Simulation summary

We ran DFT-r2SCAN on SrAg2Ge2 (space group I4/mmm) and found that its incompressibility is 69 GPa. We ran r2SCAN+U on MnCrGeO6 (space group Pm) and found that its incompressibility is 245 GPa. We ran DFT-r2SCAN on Rh3Ge (space group Pm-3m) and found that its incompressibility is 241 GPa. When AgNiCl3 (space group R-3) is calculated with DFT-r2SCAN, the incompressibility is 52 GPa. When TlHgCl3 (space group Pnma) is calculated with r2SCAN+rVV10, the incompressibility is 21 GPa. We ran DFT-r2SCAN on Cr3RhN (space group Pm-3m) and found that its incompressibility is 161 GPa. We ran DFT-r2SCAN on ZrPdAs (space group P-62m) (no spin) and found that its incompressibility is 152 GPa. When RuIn3 (space group P42/mnm) is calculated with DFT-r2SCAN, the incompressibility is 94 GPa.